DFT results

K3PdHg2 (011) surface in Immm, No. 71 / DFT (r2SCAN) (remark: perhaps lowered by a distortion) / surface energy γ 0.12 J m⁻²
Nb2Fe3Al in P63/mmc, No. 194 / DFT (r2SCAN) / modulus of rigidity 90 GPa / modulus of elasticity in tension 228 GPa
LiPd2Sb2 in C2/m, No. 12 / DFT (r2SCAN) / net magnetization 0.00 μB/atom
half-Heusler ScAuSn in F-43m, compare: mixture / RPBE against the same mixture relaxed again / RPBE energy relative to the mixture of competing phases -123 meV per atom